Computed values

At the PBEsol level, Lu3Sc5Te (space group P-62m) shows a N(E) within ~0.4 eV of E_F of 1.215 states/eV per atom.
According to PBEsol, a neutral Hf vacancy in Ti2HfCN2 (space group I4mm) (30-atom cell) has a N(E) within ~0.4 eV of E_F of 0.270 states/eV per atom.
According to PBE+D3, the neutral V_Au defect in intermetallic LaAuAl3 (space group I4mm, No. 107) (25-site supercell) has a N(E) within ~0.4 eV of E_F of 0.352 states/eV per atom.
According to PBEsol, WAl4 (space group P1) (remark: doubtful: it relaxed to a cell whose proportions differ from the given one's by over 8%) has a N(E) within ~0.4 eV of E_F of 0.283 states/eV per atom.